First-principles data

Pb₂B₂O₅ (P1, No. 1), V_Pb, position 1a, x/a = 0.57, y/b = 0.95, z/c = 0.86
functional: hybrid DFT (HSE06)
remark: further charges may be stable
(−1/−2) thermodynamic transition level above the valence band edge: 1.03 eV
(−1/−2) thermodynamic transition level below the conduction band edge: 2.74 eV

wurtzite GaP (P63mc), C on P's site
functional: r2SCAN with HSE06 band edges
(0/−1) thermodynamic transition level above the valence band edge: 0.06 eV
(0/−1) thermodynamic transition level below the conduction band edge: 2.11 eV
observed: GaP (F-43m): defect level above the valence band 54 meV (for C, acceptor, P site, low temperature); GaP (zincblende, F-43m): defect level above the valence band 0.0543 eV (for C, shallow acceptor, P site)

Be₄Te₃Se(001) slab (P4̄m2, No. 115), terminated by half a plane of Be over Se, from the bulk band edges
functional: hybrid DFT (HSE06)
electron affinity χ: 3.03 eV

Sn₂O(SO₄) (tin(II) oxysulfate) (P4̄2₁c, No. 114), La_Sn, Wyck. 8e, frac. coords 0.01 0.16 0.13, defect's lowest-energy growth limit
functional: r2SCAN with HSE06 band edges
remark: further charges may be stable
defect formation energy with EF halfway between the VBM and CBM: 1.80 eV